## loss of one H atom from adsorbed CHC to the Ru(0001) surface, leaving C2* and H*, at an oxygen precoverage of 3.9 atoms per nm², cell cross-section 1.02 nm^2
RPBE//rev-vdW-DF2 results
remark: not checked against measurements
reaction energy at infinite separation of the adsorbed species: 0.84 eV

## amorphous SiO2 with 4.1 OH/nm², reaction O-[C3H9Si]* + Ru(EtCp)(dmpd) → O-Ru(EtCp)* + [C3H9Si]dmpd (Ru(EtCp)(dmpd) = (2,4-dimethylpentadienyl)(ethylcyclopentadienyl)ruthenium) at a full inhibitor layer of (dimethylamino)trimethylsilane (bound by SiMe3(NMe2) + H* → SiC3H9* + C2H7N; 2.8 per nm²), less one molecule per cell,, simulation cell cross-section 1.45 nm²
ωB97M-V//r²SCAN+rVV10 results
remark: not checked against measurements; one patch of a glass that a learned potential made; the separated products may be too high; the slab has a lower form
reaction energy between isolated reactants and isolated products: 2.88 eV

## the reaction MoCl4* + Si* → MoCl3* + SiCl* on Mo(110)
RPBE//rev-vdW-DF2 results
remark: this method puts whole depositions too far uphill
reaction energy at infinite separation of the adsorbed species: 0.51 eV

## bare copper(111), reaction TaCl5 → TaCl4* + Cl* at a full inhibitor layer of aniline (bound by aniline → C6H6N* + ½ H2; 5.4 per nm²), less one molecule per cell,, simulation cell cross-section 1.48 nm²
rev-vdW-DF2//r²SCAN+rVV10 results
remark: not checked against measurements
reaction energy from the separated reactants to the adsorbed products: 1.76 eV

## Mo(NH)Br(ad) → Mo(NH)(ad) + Br(ad) on β-Mo2N(001) (Mo/N-terminated)
RPBE//rev-vdW-DF2 results
remark: this method puts whole depositions too far uphill; the program warned about an electronic state
reaction energy at infinite separation of the adsorbed species: 0.79 eV

## loss of one H atom from adsorbed CH3CH2OH to the Ir(111) surface, leaving CH3CH2O* and H*, at a fluorine precoverage of 11.6 atoms per nm², cell cross-section 1.03 nm^2
r²SCAN+rVV10//rev-vdW-DF2 results
remark: not checked against measurements
reaction energy at infinite separation of the adsorbed species: 0.82 eV

## amorphous MoO3 with 4.1 × 10¹⁴ OH/cm² (model of Mo native oxide), reaction [C2H5O]* + Hf(NMe2)4 → NMe2* + [C2H5O]Hf(NMe2)3 (Hf(NMe2)4 = tetrakis(dimethylamido)hafnium) at a full inhibitor layer of ethanol (bound by EtOH + OH* → C2H5O* + H2O; 3.4 per nm²), simulation cell cross-section 1.46 nm²
rev-vdW-DF2//r²SCAN+rVV10 results
remark: not checked against measurements; one patch of a glass that a learned potential made
reaction energy from the separated reactants to the adsorbed products: -1.69 eV
reaction energy between isolated reactants and isolated products: -0.60 eV

## amorphous HfO2 with 6.7 OH/nm², reaction O-H* + Hf(NMe2)4 → O-Hf(NMe2)3* + HNMe2 (Hf(NMe2)4 = tetrakis(dimethylamido)hafnium) at a full inhibitor layer of hexanethiol (bound by HexSH + OH* → C6H13S* + H2O; 4.2 per nm²), simulation cell cross-section 1.19 nm²
r²SCAN+rVV10 results
remark: not checked against measurements; one patch of a glass that a learned potential made
reaction energy from the separated reactants to the adsorbed products: 1.65 eV
reaction energy between isolated reactants and isolated products: 0.12 eV

## bare W(110), reaction MoCp2H2 → MoH(C5H5)2* + H* (MoCp2H2 = bis(cyclopentadienyl)dihydridomolybdenum), 1.13 nm² cell
r²SCAN+rVV10 results
remark: not checked against measurements
reaction energy from the separated reactants to the adsorbed products: -5.64 eV